| compound | system | theory | remark | (d_3,4 − d<sub>bulk</sub>)/d<sub>bulk</sub> for cation planes numbered from the +P face [%] | (d_4,5 − d<sub>bulk</sub>)/d<sub>bulk</sub> for cation planes numbered from the +P face [%] | (d_5,6 − d<sub>bulk</sub>)/d<sub>bulk</sub> for cation planes numbered from the +P face [%] | (d_6,7 − d<sub>bulk</sub>)/d<sub>bulk</sub> for cation planes numbered from the +P face [%] |
|---|---|---|---|---|---|---|---|
| unsupported 8-cation-layer (101) slab cleaved from ferroelectric o-ZrO<sub>2</sub> (Pca21) | polar axis along c, 1 H<sub>2</sub>O adsorbed on each surface per 37 Å² cell | r²SCAN+rVV10 | not checked against measurements; it may have no barrier to the lower form; only metastable | -1.5 | 2.3 | 0.5 | 4.7 |